With DFT-PBEsol, we obtain for Pd₃Cu [Pmmm, orthorhombic] a volume per atom of 13.9 A^3/atom. With DFT-HSE06, we obtain for AgAl₃As₂Se₂ [P-4m2, tetragonal] a volume per atom of 23.9 A^3/atom.